Computed values

- ZnFeLa₂C [P4/mmm, No. 123]: DFT-HSE06 density of states within about 0.4 eV of the Fermi level 0.440 states/eV per atom, shear modulus (Hill average) 48.31 GPa, Young's modulus (Hill average) 123.4 GPa, elastic constant C11 190.8 GPa, elastic constant C12 26.90 GPa, elastic constant C13 29.01 GPa